a layer of atomic H on the Al-terminated Al3Ti(110) surface (10.0 H atoms/nm²) was studied in RPBE on rescaled rev-vdW-DF2 geometries (remark: the same calculation in rev-vdW-DF2 missed its lab check on pure metals), where its mean adsorption energy per H atom (H taken from gaseous ½ H2, negative if exothermic) equals 0.04 eV.